DFT results

orthorhombic IrPtGe₂ [Pmn2₁], external pressure of 6 GPa | rev-vdW-DF2 | density of states within about 0.2 eV of the Fermi level 0.146 states/eV per atom
monoclinic Ru₃ZrN₄ [C2/m] | LDA | density of states within about 0.2 eV of the Fermi level 0.605 states/eV per atom
TaSnSi [P3212] | PBE | density of states within about 0.2 eV of the Fermi level 0.425 states/eV per atom
TiHfGe2Si2 [C2] | PBEsol | density of states within about 0.2 eV of the Fermi level 0.340 states/eV per atom
tetragonal Ti₃Al₅ [P4/mmm], at the lattice parameters of Mo₃Al₅ | revTPSS | density of states within about 0.2 eV of the Fermi level 0.576 states/eV per atom
rhombohedral CoAl₃ [R3̄m] | r2SCAN | density of states within about 0.2 eV of the Fermi level 0.376 states/eV per atom | mean Fermi velocity 6.273 10⁵ m/s | spin polarisation near the Fermi level -32.76 % | largest spin moment on one atom 1.039 μB
hexagonal V₂N | PBEsol | density of states within about 0.2 eV of the Fermi level 0.538 states/eV per atom
Na2Al2SiPb [P4mm] | revTPSS (remark: doubtful) | density of states within about 0.2 eV of the Fermi level 0.193 states/eV per atom
CaTiO2I2 [P4mm], at 2 GPa | LDA | density of states within about 0.2 eV of the Fermi level 0.135 states/eV per atom
InAuO [Cmme] | r2SCAN+D3(BJ) | density of states within about 0.2 eV of the Fermi level 0.076 states/eV per atom
monoclinic Ti₃Ni₃Al₂ [Pm], uniaxial strain ∥ [001]: +1% | WC | density of states within about 0.2 eV of the Fermi level 0.877 states/eV per atom
orthorhombic ordered Hf₀.₅Ti₀.₅Ga₂ [Pmmm] | PBE | density of states within about 0.2 eV of the Fermi level 0.476 states/eV per atom
CsCl-type MgSc, uniaxial strain ∥ [110]: +2% | r2SCAN | density of states within about 0.2 eV of the Fermi level 1.084 states/eV per atom | mean Fermi velocity 3.483 10⁵ m/s | energy relative to the unstrained cell 2.094 meV/atom | uniaxial stress, positive in tension 1.565 GPa
monoclinic ordered Ge₀.₆₂₅Sn₀.₃₇₅ [Pm] | r2SCAN | density of states within about 0.2 eV of the Fermi level 0.033 states/eV per atom
orthorhombic LaCuGa₂ [Cmmm], external pressure of 9 GPa | rSCAN | density of states within about 0.2 eV of the Fermi level 0.667 states/eV per atom
hexagonal ZrTiVN [P6̄m2], (0001) in-plane biaxial strain of -3% | WC | density of states within about 0.2 eV of the Fermi level 1.059 states/eV per atom
VTaSe4 [Cmmm] | r2SCAN+rVV10 | density of states within about 0.2 eV of the Fermi level 0.520 states/eV per atom | spin polarisation near the Fermi level 76.67 % | largest spin moment on one atom 1.944 μB
trigonal AuCu₂ [P3̄m1] | PW91+SOC | density of states within about 0.2 eV of the Fermi level 0.290 states/eV per atom | mean Fermi velocity 10.47 10⁵ m/s
orthorhombic NbW₃C₂N₂ [Pmm2] | PBEsol | density of states within about 0.2 eV of the Fermi level 0.228 states/eV per atom
hexagonal ordered Ir₂Ge₀.₅Si₀.₅ [P6̄m2] | r2SCAN | density of states within about 0.2 eV of the Fermi level 0.481 states/eV per atom
cubic ordered ZrSe₀.₇₅S₀.₂₅ [Pm3̄m] | PW91 (remark: doubtful) | density of states within about 0.2 eV of the Fermi level 0.807 states/eV per atom
cubic perovskite BaRuO3 [Pm-3m] | PBE+rVV10L | density of states within about 0.2 eV of the Fermi level 0.537 states/eV per atom | spin polarisation near the Fermi level -0.51 % | largest spin moment on one atom 1.097 μB
monoclinic NbPtSe₄ [P2/m] | GFN1-xTB (tight binding) | density of states within about 0.2 eV of the Fermi level 1.084 states/eV per atom
orthorhombic ordered Hf₀.₅Ti₀.₅Si₂ [F222], uniaxial strain ∥ [001]: -1% | PBE | density of states within about 0.2 eV of the Fermi level 0.341 states/eV per atom | energy relative to the unstrained cell 1.809 meV/atom | uniaxial stress, positive in tension -3.803 GPa
rhombohedral In₄NAs₃ [R3m] | PBE | density of states within about 0.2 eV of the Fermi level 0.110 states/eV per atom
CuSn [P6/mmm], -1.2% biaxial strain in the (0001) plane | PBEsol | density of states within about 0.2 eV of the Fermi level 0.407 states/eV per atom | energy relative to the unstrained cell 2.056 meV/atom | mean in-plane stress, positive in tension -1.128 GPa
orthorhombic ZrVH₃ [Cmcm] | PBEsol | density of states within about 0.2 eV of the Fermi level 0.568 states/eV per atom | spin polarisation near the Fermi level 14.10 % | largest spin moment on one atom 0.419 μB
tetragonal MnFePt₆ [P4/mmm] | revPBE | density of states within about 0.2 eV of the Fermi level 0.802 states/eV per atom | spin polarisation near the Fermi level 4.57 % | largest spin moment on one atom 3.812 μB
Bi2RuAlO6 [P4/mmm] | PBE | density of states within about 0.2 eV of the Fermi level 0.319 states/eV per atom | largest spin moment on one atom 0.801 μB
orthorhombic ZrTiGe₂Si₂ [F222], (001) in-plane biaxial strain of +0.75% | PBEsol | density of states within about 0.2 eV of the Fermi level 0.360 states/eV per atom | energy relative to the unstrained cell 1.629 meV/atom | mean in-plane stress, positive in tension 2.142 GPa
tetragonal Ga₃As₂N₅ [I4̄m2] | r2SCAN | density of states within about 0.2 eV of the Fermi level 0.307 states/eV per atom
rock-salt NbC | revPBE | density of states within about 0.2 eV of the Fermi level 0.375 states/eV per atom | mean Fermi velocity 7.961 10⁵ m/s